{"formula": "extra strontium atom in fluorosilicate glass (SiOF) with F content of 7%", "case": "charge state +1, ground-state site in each structural model, averaged over models", "xc": "DFT (r2SCAN)", "remark": "this method missed its lab check; the glass is a bond-switching model", "nearest-neighbor distance of Sr [Å]": 2.59}